Relaxed structures from a DFT study of Si on Se's site in free-standing monolayer GaSe

They can include metastable forms and reference structures, such as a clean host or a free molecule. Learned potentials proposed many of the starting structures, and made any amorphous part.

A slab (Ga128Se127Si, charge -2), relaxed in r2SCAN+rVV10:
256
Lattice="30.0046 0 0 -15.0023 25.9848 0 0 0 21" pbc="T T F"
Se 3.72 2.166 7.938
Se 7.49 2.163 7.886
Se 11.247 2.163 7.865
Se 15.002 2.163 7.859
Se 18.757 2.163 7.864
Se 22.515 2.163 7.886
Se 26.285 2.166 7.939
Se -1.86 5.386 7.938
Se 1.86 5.387 7.939
Se 5.606 5.402 7.893
Se 9.365 5.409 7.87
Se 13.123 5.411 7.858
Se 16.881 5.411 7.858
Se 20.64 5.409 7.87
Se 24.399 5.402 7.893
Se 0 8.645 7.907
Se -3.742 8.653 7.886
Se 3.742 8.653 7.886
Se 7.491 8.654 7.87
Se 11.246 8.659 7.857
Se 15.002 8.66 7.853
Se 18.758 8.659 7.857
Se 22.513 8.654 7.87
Se -5.621 11.908 7.864
Se -1.873 11.904 7.877
Se 1.873 11.904 7.877
Se 5.621 11.907 7.865
Se 9.372 11.908 7.858
Se 13.126 11.911 7.853
Se 16.879 11.911 7.853
Se 20.632 11.908 7.858
Se -7.499 15.159 7.859
Se -3.749 15.157 7.865
Se 0 15.156 7.867
Se 3.748 15.157 7.865
Se 7.499 15.159 7.859
Se 11.251 15.162 7.858
Se 15.002 15.164 7.857
Se 18.753 15.162 7.858
Se -9.376 18.411 7.865
Se -5.626 18.408 7.865
Se -1.875 18.406 7.864
Se 1.875 18.406 7.865
Se 5.625 18.408 7.865
Se 9.376 18.411 7.864
Se 13.129 18.418 7.87
Se 16.876 18.418 7.87
Se -11.255 21.665 7.886
Se -7.505 21.659 7.877
Se -3.752 21.655 7.868
Se 0 21.654 7.864
Se 3.752 21.655 7.867
Se 7.505 21.659 7.877
Se 11.255 21.665 7.886
Se 15.002 21.677 7.893
Se -13.143 24.929 7.94
Se -9.391 24.91 7.908
Se -5.632 24.903 7.877
Se -1.877 24.901 7.865
Se 1.877 24.901 7.865
Se 5.632 24.903 7.877
Se 9.391 24.91 7.908
Se 13.143 24.928 7.938
Se 0 2.165 8.021
Ga 11.244 -0.001 9.027
Ga 15.002 -0.002 9.02
Ga 18.76 -0.001 9.026
Ga 9.361 3.24 9.032
Ga 13.122 3.243 9.017
Ga 16.883 3.243 9.017
Ga 20.644 3.24 9.031
Ga 7.474 6.48 9.035
Ga 11.239 6.489 9.017
Ga 15.002 6.491 9.012
Ga 18.765 6.489 9.018
Ga 22.531 6.48 9.035
Ga -5.611 9.735 9.031
Ga 5.611 9.735 9.031
Ga 9.364 9.737 9.017
Ga 13.123 9.742 9.011
Ga 16.882 9.742 9.01
Ga 20.64 9.737 9.018
Ga -7.494 12.991 9.017
Ga -3.746 12.987 9.026
Ga 0 12.985 9.032
Ga 3.746 12.987 9.027
Ga 7.494 12.991 9.017
Ga 11.247 12.995 9.012
Ga 15.002 12.998 9.01
Ga 18.757 12.995 9.012
Ga -9.375 16.247 9.017
Ga -5.624 16.242 9.02
Ga -1.874 16.239 9.023
Ga 1.874 16.239 9.024
Ga 5.624 16.241 9.02
Ga 9.375 16.247 9.017
Ga 13.127 16.255 9.018
Ga 16.878 16.255 9.017
Ga -11.252 19.507 9.031
Ga -7.504 19.496 9.027
Ga -3.752 19.49 9.024
Ga 0 19.489 9.023
Ga 3.752 19.49 9.024
Ga 7.504 19.495 9.027
Ga 11.252 19.506 9.031
Ga 15.002 19.52 9.035
Ga -5.632 22.74 9.032
Ga -1.877 22.737 9.024
Ga 1.877 22.737 9.024
Ga 5.632 22.74 9.032
Ga 3.726 0.014 9.107
Ga 7.485 0.002 9.051
Ga 22.519 0.002 9.051
Ga 26.278 0.014 9.107
Ga 5.592 3.23 9.068
Ga 24.413 3.231 9.067
Ga -3.718 6.476 9.068
Ga -0.001 6.469 9.107
Ga 3.719 6.476 9.068
Ga -1.869 9.73 9.051
Ga 1.869 9.729 9.051
Ga -9.386 22.749 9.051
Ga 9.386 22.749 9.051
Ga -13.129 22.775 9.068
Ga 13.129 22.775 9.068
Ga -0.001 0.013 9.261
Ga -1.864 3.242 9.261
Ga 1.865 3.242 9.26
Ga 13.126 3.244 11.448
Ga 16.879 3.244 11.448
Ga 11.243 6.491 11.448
Ga 15.002 6.493 11.443
Ga 18.762 6.491 11.449
Ga 9.367 9.739 11.448
Ga 13.124 9.742 11.442
Ga 16.881 9.743 11.441
Ga 20.637 9.739 11.449
Ga -7.497 12.994 11.448
Ga 7.497 12.994 11.448
Ga 11.249 12.994 11.443
Ga 15.002 12.996 11.441
Ga 18.756 12.994 11.443
Ga -9.373 16.243 11.448
Ga 9.373 16.243 11.448
Ga 13.127 16.251 11.449
Ga 16.878 16.251 11.448
Ga 3.729 0.014 11.545
Ga 7.495 0 11.483
Ga 11.251 -0.002 11.458
Ga 15.002 -0.002 11.451
Ga 18.754 -0.002 11.458
Ga 22.509 0 11.483
Ga 26.277 0.013 11.545
Ga 5.594 3.224 11.498
Ga 9.372 3.239 11.462
Ga 20.633 3.239 11.462
Ga 24.41 3.224 11.497
Ga -3.714 6.481 11.497
Ga 0 6.471 11.545
Ga 3.713 6.481 11.497
Ga 7.477 6.482 11.466
Ga 22.528 6.482 11.466
Ga -5.615 9.745 11.462
Ga -1.872 9.739 11.483
Ga 1.873 9.739 11.483
Ga 5.615 9.745 11.462
Ga -3.749 12.992 11.458
Ga 0 12.992 11.464
Ga 3.748 12.993 11.458
Ga -5.624 16.241 11.451
Ga -1.875 16.241 11.455
Ga 1.875 16.241 11.455
Ga 5.624 16.241 11.451
Ga -11.246 19.498 11.462
Ga -7.5 19.49 11.458
Ga -3.75 19.489 11.455
Ga 0 19.489 11.454
Ga 3.75 19.489 11.455
Ga 7.5 19.49 11.458
Ga 11.246 19.497 11.462
Ga 15.002 19.517 11.466
Ga -9.38 22.741 11.483
Ga -5.627 22.737 11.464
Ga -1.875 22.736 11.455
Ga 1.875 22.736 11.455
Ga 5.627 22.737 11.464
Ga 9.379 22.741 11.483
Ga -13.121 22.776 11.498
Ga 13.121 22.776 11.497
Ga -0.001 0.257 11.72
Ga -1.652 3.12 11.72
Ga 1.652 3.118 11.719
Se 7.528 2.165 12.636
Se 11.265 2.164 12.615
Se 15.002 2.165 12.607
Se 18.74 2.164 12.615
Se 22.476 2.165 12.636
Se 5.628 5.415 12.638
Se 9.38 5.414 12.613
Se 13.129 5.414 12.603
Se 16.876 5.414 12.603
Se 20.624 5.414 12.613
Se 24.377 5.415 12.638
Se -3.764 8.685 12.635
Se 3.764 8.685 12.636
Se 7.503 8.665 12.613
Se 11.253 8.662 12.603
Se 15.002 8.662 12.599
Se 18.751 8.663 12.603
Se 22.501 8.665 12.613
Se -5.632 11.922 12.615
Se -1.879 11.927 12.624
Se 1.878 11.927 12.625
Se 5.631 11.922 12.615
Se 9.378 11.911 12.603
Se 13.127 11.909 12.599
Se 16.877 11.909 12.598
Se 20.627 11.911 12.603
Se -7.501 15.158 12.607
Se -3.751 15.164 12.613
Se 0 15.166 12.616
Se 3.751 15.164 12.613
Se 7.501 15.158 12.608
Se 11.251 15.156 12.603
Se 15.002 15.156 12.603
Se 18.753 15.156 12.603
Se -9.369 18.395 12.615
Se -5.621 18.402 12.613
Se -1.874 18.407 12.613
Se 1.874 18.407 12.613
Se 5.621 18.402 12.613
Se 9.369 18.395 12.615
Se 13.125 18.402 12.613
Se 16.879 18.402 12.613
Se -11.238 21.631 12.636
Se -7.488 21.642 12.625
Se -3.743 21.65 12.616
Se 3.743 21.65 12.616
Se 7.488 21.642 12.625
Se 11.238 21.631 12.636
Se 0 21.652 12.613
Se 15.002 21.652 12.638
Se -5.609 24.896 12.625
Se -1.87 24.9 12.613
Se 1.87 24.9 12.613
Se 5.609 24.896 12.625
Se 3.799 2.16 12.698
Se 26.206 2.159 12.697
Se -1.894 5.459 12.697
Se 1.894 5.458 12.697
Se 0 8.695 12.652
Se -13.098 24.864 12.696
Se -9.348 24.886 12.652
Se 9.348 24.886 12.651
Se 13.097 24.863 12.698
Si 0 2.165 13.147
